Computed values

At the HSE06//r2SCAN+rVV10 level, the removal of one surface atom as SiI4(g) on H-terminated Si(100)-(2×1), one H per dimer atom, after substituting I for 5.1 H per nm² (1.18 nm² surface cell) (remark: not checked against measurements; an upper bound) shows a removal energy (at the easiest site found, with any ligands taken from the surface) of 6.16 eV.